Compound  Space group  System  Functional  Remark  Result
orthorhombic GaBAs2  #42  neutral Cu interstitial, 32-atom cell, chemical potentials of the pure elements  HSE06 hybrid DFT  doubtful: it includes the strain energy of another functional's geometry  energy of formation 2.64 eV
trigonal Ga3Fe2  #164  (0001) facet, slab thickness = 19.5 Å  HSEsol  -  net magnetic moment μ 1.06 μB/atom
monoclinic Cu2SrO3  #10  -  DFT-LDA  -  computed Eg 0.00 eV
hexagonal Zn2Sc  #194  neutral Sc-on-Zn antisite defect (12-fold site), periodic cell with 36 atoms  DFT (PBEsol)  -  average DOS within approximately ±0.4 eV of the Fermi level 0.858 states/eV per atom
triclinic ScSb5Se3Te6  #1  neutral Sc-on-Sb antisite defect (site 2 of 5), periodic cell with 30 atoms  r2SCAN+D3(BJ)  -  average outward displacement of the defect's nearest neighbors -0.156 Å; largest atomic shift in the host crystal 0.310 Å
monoclinic tin(II) chloride  #12  nanosheet, layer count 1  r2SCAN+rVV10  -  electron affinity (EA) 3.94 eV
tetragonal Pt3Ru4  #139  (110) facet, slab thickness = 9.5 Å  DFT (PBEsol)  -  vacuum work function 5.27 eV
Mn2ZrWO8  Cmmm  (010) surface, 3.5 Å film  PBEsol+SOC  not the ground state  maximum local spin moment 3.629 Bohr magnetons; largest orbital moment magnitude on any atom 0.003 Bohr magnetons
SrSn2Se3  Pmc21  -  r2SCAN+SOC  -  computed Eg 0.51 eV
monoclinic B6P3AsSb2  #8  -  DFT-LDA  -  computed maximum gap around the Fermi energy 0.649 eV; computed energy gap between occupied and unoccupied states 0.649 eV
monoclinic Co2Ir3Ru2  #12  (100) facet, slab thickness = 4.3 Å  HSE06 hybrid DFT  doubtful: the run may have ended in a false, metastable or unconverged electronic or spin state  net magnetic moment μ 1.00 μB/atom
tetragonal PdRh2Si2  #127  neutral C interstitial, periodic cell with 30 atoms  mBEEF  -  average DOS within approximately ±0.4 eV of the Fermi level 0.308 states/eV per atom
orthorhombic VZnO3  #62  -  HSE06 hybrid DFT  -  net magnetic moment μ 0.20 μB/atom
Co3Ga2  P4/mmm  (110) surface, 7.9 Å film  HSE03  doubtful: it includes the strain energy of another functional's geometry  surface energy 1.11 J/m^2
monoclinic CoC14N2H18O5  #6  O-site Cl (site 1 of 5), substituted fraction x = 1/5  r2SCAN+rVV10  -  computed maximum gap around the Fermi energy 1.097 eV; computed energy gap between occupied and unoccupied states 0.747 eV
CrAg8  I4/mmm  (001) surface, 6.1 Å film  DFT (PBEsol)  -  computed Eg 0.00 eV